Calculated properties

formula, space group, case, method, remark, result
polar orthorhombic HfO2, Pca2_1, "fluorine-aluminum pair (F_O–Al_Hf), charge state -1, total spin 1/2, O site with CN = 3 (avg. O–Hf 2.10 Å), point group ≈ C1", DD-PBE0 on HSE06 geometries, this charge is never the stable one; the electron may be partly the host's own, net spin on all the Al atoms 0.00 electrons; net spin on all the F atoms 0.07 electrons; net spin on all the Hf atoms 0.62 electrons; net spin on all the O atoms 0.32 electrons
one adsorbed nickel atom at a step with a triangular microfacet (B type) on the (111) surface of gold, -, -, RPBE, "the adatom is metastable, as it's lower once it enters or rearranges the surface", energy at the step's foot relative to the terrace -0.557 eV